First-principles data

DFT (PBEsol) run on Pd₃Ni₃GeSi₂ [Pm] finished: calculated band gap = 0.0 eV
HSE06@PBE run on Sn7PbO8 [Cm] finished: calculated band gap = 1.9 eV
DFT (PBE) run on GaHO₂, freestanding sheet, lattice parameters set to AuHO₂ values finished: calculated band gap = 1.9 eV
PBE0 run on K₂MnS₂ [Ibam], lattice parameters set to Rb₂MnS₂ values finished: calculated band gap = 3.3 eV
GW (G0W0@PBE) run on HfSSe [P3m1], (0001) in-plane biaxial strain of -0.5% finished: calculated band gap = 1.2 eV
HSE06 hybrid DFT run on LiAlBr4, sheet, on the lattice of LiAlCl4 finished: calculated band gap = 4.0 eV
optB88-vdW run on HfZrGe₂O₈ [Pmm2] finished: calculated band gap = 1.0 eV
HSE06 hybrid DFT run on AlBNP [P3m1] finished: calculated band gap = 0.0 eV